Computed values

Compound; Space group; Method; Remark; Longitudinal wave speed cL in a polycrystal [km/s]; Transverse acoustic velocity vT in polycrystalline form [km/s]; θD from elastic constants [K]
Hf2WTiO8; Immm; DFT (PBEsol); -; 6.388; 3.238; 476.2
Hg3Pb2SnCa3O6Cl6; Cm; DFT (PBEsol); -; 3.395; 1.695; 208.0
EuBa3H4Cl4; I4mm; DFT (PBEsol); -; 3.746; 2.081; 249.9
Ru5MoTaW; Cm; r2SCAN meta-GGA; -; 5.709; 2.891; 394.6
Al3B2As5; Imm2; DFT (PBEsol); -; 6.250; 3.646; 453.0
Co3Fe2Mn; Cmmm; DFT (PBEsol); -; 6.103; 3.303; 495.1
Ga2Nb3C; P4_132; PET-OMAD-S (machine-learned potential); -; 6.081; 3.373; 459.6
ordered Ga0.75Al0.25P0.5Sb0.375As0.125; Cm; PET-OMat-S (machine-learned potential); -; 4.938; 2.869; 327.1
Sr6AlInO2; Fm-3m; vdW-DF-cx; -; 4.232; 2.433; 267.6
In2Ir; Fm-3m; PET-OMat-S (machine-learned potential); -; 3.454; 1.331; 160.2
Ga8Co2Mn; Cmmm; DFT (PBEsol); -; 5.061; 2.786; 370.4
In6Ga2PtO8; Fm-3m; DFT (PBEsol); -; 5.274; 2.688; 365.2
LiNbCoAl; F-43m; DFT (PBEsol); -; 6.926; 4.081; 575.5
CrZrVHfN4; Pmm2; r2SCAN meta-GGA; -; 7.337; 4.396; 659.5
Al2Ga2Mn3; C2/m; DFT (PBEsol); -; 5.946; 3.345; 470.1
Cu4InSn2Bi; Pmm2; DFT (PBEsol); -; 3.890; 2.004; 251.1
ordered Al0.25In0.75As0.25Sb0.75; Cm; DFT (PBEsol); -; 3.849; 2.098; 220.6
GaNiPdMn; I-4m2; DFT (PBEsol); -; 5.264; 2.588; 369.1
Al8N4AsP3; Cm; SevenNet-l3i5 (machine-learned potential); -; 6.986; 3.623; 492.1
CoNbSi; F-43m; HSE06 hybrid DFT; -; 7.421; 4.233; 576.7
Sn14SiC; I-42m; PET-OMat-S (machine-learned potential); -; 3.578; 2.020; 209.8
BaSrIr2Rh4In8; P2/m; DFT (PBEsol); -; 3.769; 2.118; 252.2
GaCo2Y2; P4/mbm; r2SCAN meta-GGA; doubtful: it relaxed to a cell whose proportions differ from the given one's by over 8%; 4.140; 2.114; 263.5
rock salt ScS; Fm-3m; PET-OMat-S (machine-learned potential); -; 6.471; 3.329; 425.1
Cr5MnRh6; Cmmm; DFT (PBEsol); "not the ground state; doubtful"; 6.222; 3.717; 525.8
PdRbCsSe2; C2/m; DFT (PBEsol); -; 2.914; 1.514; 162.3
In7GaAl2P6As4; C2; PET-OMAD-S (machine-learned potential); -; 4.691; 2.548; 290.0
ZnMoZrHf; F-43m; PET-OMAD-S (machine-learned potential); -; 4.408; 2.079; 267.2
YbPt3; Pm-3m; PET-OMat-S (machine-learned potential); -; 3.812; 1.951; 253.1
Zr4PdPt3In8; I4/mmm; DFT (PBEsol); -; 4.173; 2.072; 258.1
Zr6MnSnPb; P-6; DFT (PBEsol); -; 4.506; 2.235; 270.5
CdZn5S5Se; P2; DFT (PBEsol); -; 4.968; 2.556; 311.1